Simulation summary

Cs2CuHgCl6 [I4/mmm] | r2SCAN+rVV10 | distance to the next valence band of its spin: 0.58 eV
HCl phase III | r2SCAN+rVV10 | electron mass (along c): 0.41 m_e | electron mass (along b): 0.44 m_e | electron mass (along a): 0.61 m_e
Sr4GaMoO8 [Cmmm] | r2SCAN+U | nearest neighbours (Mo–O): 1.93 Å | nearest neighbours (Ga–O): 1.97 Å | nearest neighbours (Sr–O): 2.45 Å
HfNbMo2 [P4/mmm] | r²SCAN | interband ε2 (0.5 eV): 100 | interband ε2 (0.75 eV): 60 | interband ε2 (1 eV): 36 | interband ε2 (1.25 eV): 32 | interband ε2 (1.5 eV): 18 | interband ε2 (2 eV): 14
BiFeIn2O6 [R3] | r2SCAN+U | hole mass (in the ab plane): 2.4 m_e | hole mass (along c): 4.2 m_e
HfNb3S6 [P6_322] | r²SCAN | magnetisation: 0.056 T | spin polarisation at Fermi level: 71 %
Cr2PSe6 [P-31m] | r2SCAN+rVV10 | elastic constant (C11): 107 GPa | elastic constant (C12): 43.1 GPa | elastic constant (C13): 27.0 GPa | elastic constant (C33): 40.2 GPa | elastic constant (C44): 6.8 GPa | elastic constant (C15): 5.7 GPa
Y2AgGa8 [P4/mmm] | r²SCAN | nearest neighbours (Ag–Ga): 2.63 Å | nearest neighbours (Ga–Ga): 2.92 Å | nearest neighbours (Y–Ga): 2.98 Å
Mg3Pt2In [Fd-3m] | r²SCAN | mean Bader basin volume (Mg): 7.0 Å³ | mean Bader basin volume (Pt): 37.3 Å³ | mean Bader basin volume (In): 17.8 Å³
CaNiGe2 [Immm] | r²SCAN | interband ε2 (0.5 eV): 37 | interband ε2 (0.75 eV): 35 | interband ε2 (1 eV): 38 | interband ε2 (1.25 eV): 32 | interband ε2 (1.5 eV): 22 | interband ε2 (2 eV): 15
MnTiTe4 [C2/m] | r2SCAN+rVV10 (remark: metallic, and in good metals electrons carry most of the heat) | bulk over shear modulus: 2.03 | longitudinal sound speed: 2.96 km/s | transverse sound speed: 1.62 km/s | mean sound speed: 1.80 km/s | Debye temperature: 179 K | minimum lattice thermal conductivity: 0.38 W/(m K)
MnTiN2 [I4_1/amd] | r²SCAN | mean Bader charge (Mn): 1.43 e | mean Bader charge (Ti): 1.97 e | mean Bader charge (N): -1.70 e
Hg2P3Cl [C2/c] | r2SCAN + spin-orbit coupling | valence spin splitting: 0.00 meV | valence spin splitting coefficient α: 0.00 eV Å | conduction spin splitting: 0.00 meV | conduction spin splitting coefficient α: 0.00 eV Å
CuMg7O8 [P4/mmm] | r²SCAN | formation energy: -2.67 eV per atom
AgIr4S8 [C2/m] | r²SCAN | permittivity at 633 nm (ε1): 13 | permittivity at 633 nm (ε2): 6.7
ZrNiRhIr [Pmmm] | r²SCAN | states at the Fermi level per eV per atom of its element (Zr 4d): 0.28 | states at the Fermi level per eV per atom of its element (Ni 3d): 0.82 | states at the Fermi level per eV per atom of its element (Rh 4d): 0.85 | states at the Fermi level per eV per atom of its element (Ir 5d): 0.90
Ni7Sn2GeAs2 [I4/mmm] | r²SCAN | width of hyperbolic range: 0.00 eV | mean interband ε2 from 800 to 2500 nm: 54
Ba2Eu(AsO4)2 [R-3m] | r²SCAN | magnetic moment: 0.54 μB per atom
C4H16Cl2N2O10 [P2_1/c] | r2SCAN+rVV10 | electron effective mass: 0.85 electron masses
TaAs [P-6m2] | r²SCAN | states at the Fermi level: 0.14 per eV per atom
Cu5Te2S2 [C2/m] | r²SCAN | nearest neighbours (Cu–S): 2.13 Å | nearest neighbours (Cu–Te): 2.54 Å
BiMn2Cl8 [P-1] | r2SCAN+U+rVV10 | largest spin moment within a sphere: 4.13 μB
monoclinic VO2 [P2_1/c] | r2SCAN+U shifted to the HSE06 gap | refractive index at 589 nm (at 49° from c): 2.93 | refractive index at 589 nm (at 27° from a): 3.17 | refractive index at 589 nm (along b): 3.25; vs experimental value: refractive index = 2.51 (at 630 nm)
CaAg3Te3 [R-3] | r2SCAN+rVV10 | states at the Fermi level per eV per atom of its element (Ag 4d): 0.19 | states at the Fermi level per eV per atom of its element (Ca 3d): 0.16 | states at the Fermi level per eV per atom of its element (Te 5s): 0.008 | states at the Fermi level per eV per atom of its element (Te 5p): 0.84